DFT results

Si at the Σ11 (332)[1-10] symmetric tilt grain boundary in fcc Cu, substituting on the most compressed Cu site, one solute atom per 1.20 nm² by r²SCAN (remark: this method missed its lab check) → energy change on moving the solute from a substitutional site in bulk Cu to the segregation site 0.04 eV